With hybrid DFT (HSE06), we obtain for migration of the Ge_Si–V_Si pair in 3C-silicon carbide [F-43m] (path: the lowest for long-range travel, charge -1) (remark: a change of spin could lower the barrier; not checked against measurements) a migration energy of 3.69 eV.

With DFT (PBEsol), we obtain for diffusion of the interstitial Cu along the Σ17 (410)[001] symmetric tilt grain boundary in rock-salt TiN (remark: not checked against measurements; a path might leave an antisite behind; not relaxed in its magnetic state) a migration barrier along [1-40] of 5.47 eV, a lowest-direction migration energy relative to bulk of -0.66 eV and a migration barrier in the easiest direction minus the bulk's, plus the segregation energy of -7.90 eV.

Calculations on Cr interstitial migration in Ta2C (tantalum hemicarbide) [P-3m1] with PBEsol on r²SCAN geometries (remark: not checked against measurements) yield a migration barrier within the (001) plane of 2.97 eV, an upper limit on the migration energy for diffusion in all three dimensions of 4.15 eV and a highest saddle-point energy along the Cr diffusion path relative to bulk Cr of 7.83 eV.

Calculations on diffusion of the interstitial H along the (114)[1-10] symmetric tilt grain boundary in C11b MoSi2 with RPBE (remark: not checked against measurements) yield a migration barrier along [1-10] of 0.76 eV, a migration barrier along [22-1] of 1.14 eV, a lowest-direction migration energy relative to bulk of 0.40 eV and a migration barrier in the easiest direction minus the bulk's, plus the segregation energy of -0.41 eV.

Calculations on Mg interstitial migration in Ta4N5 [I4/m] with PBEsol on r²SCAN geometries (remark: not checked against measurements; a lower path may be missing) yield a migration energy along [001] of 4.94 eV, an upper limit on the migration energy for diffusion in all three dimensions of 5.57 eV and a highest saddle-point energy along the Mg diffusion path relative to bulk Mg of 4.49 eV.

Calculations on diffusion of the interstitial B along the Σ5 (310)[001] symmetric tilt grain boundary in L12 Al3Sc with RPBE (remark: not checked against measurements) yield a migration barrier along [001] of 0.82 eV, a migration barrier along [1-30] of 1.52 eV, a lowest-direction migration energy relative to bulk of -0.75 eV and a migration barrier in the easiest direction minus the bulk's, plus the segregation energy of -1.67 eV.

Calculations on vacancy-mediated migration of Re in TiB2 (titanium diboride) [P6/mmm] (occupying the Ti lattice site, associated with a missing Ti atom) with DFT (r2SCAN) (remark: not checked against measurements; activation energies built on it missed their lab check) yield a migration barrier within the (001) plane of 7.00 eV, an upper limit on the migration energy for diffusion in all three dimensions of 9.09 eV and a highest saddle-point energy for solute jumps, relative to the most stable solute–vacancy pair of 7.00 eV.

With RPBE on r²SCAN geometries, we obtain for V migration by the vacancy mechanism in IrO2 [P42/mnm] (on Ir's site, paired with a vacancy of Ir) (remark: not checked against measurements; activation energies built on it missed their lab check) a migration energy for three-dimensional diffusion of 4.44 eV and a highest saddle-point energy for solute jumps, relative to the most stable solute–vacancy pair of 3.16 eV.